{"compound": "rock-salt ZnO", "space_group": "Fm-3m", "system": "H substituting for O, 25% H", "method": "HSE06+D3(BJ)", "calculated widest band gap in the vicinity of the Fermi level [eV]": 2.184, "calculated HOMO-LUMO gap [eV]": 0.000, "expt.": "undoped ZnO (phase not stated): band gap 3.2 eV (probably optical gap)"}
{"compound": "chromium niobium selenide (CrNbSe₄)", "space_group": "Pmn2₁, orthorhombic", "method": "rev-vdW-DF2", "calculated energy band gap [eV]": 0.00}
{"compound": "Ge₂SbAlSe₅", "space_group": "P3m1, trigonal", "system": "two-dimensional structure, number of layers: 1", "method": "rev-vdW-DF2", "calculated lowest direct band-gap energy E_dir [eV]": 0.807}
{"compound": "InGaN2", "space_group": "P3m1", "system": "neutral In vacancy (site 2 of 3), 36-atom cell", "method": "DFT (PBE)", "total magnetic moment per cell [Bohr magnetons]": 3, "maximum local spin moment [Bohr magnetons]": 0.500}
{"compound": "willemite-II Si₃N₄", "system": "substitutional indium on the silicon site, sublattice concentration 1/12", "method": "DFT-LDA", "total magnetic moment per cell [Bohr magnetons]": 0.936, "maximum local spin moment [Bohr magnetons]": 0.117}
{"compound": "GeAsSe", "space_group": "Pnna, orthorhombic", "system": "two-dimensional structure, 2-layer", "method": "PBEsol+D3(BJ)", "ionization potential (IP) [eV]": 5.60}
{"compound": "Li₃Mg₂ intermetallic", "space_group": "C2/m, monoclinic", "system": "(100) facet, 14.4 Å slab", "method": "MACE-MPA-0 (machine-learned potential)", "surface energy [J m-2]": 0.70}
{"compound": "(101̄0)-oriented NiAs-type NiBi surface", "system": "3.6 Å slab", "method": "DFT (PBEsol)", "D(E) averaged from about 0.2 eV below to about 0.2 eV above EF [states/eV per atom]": 1.319}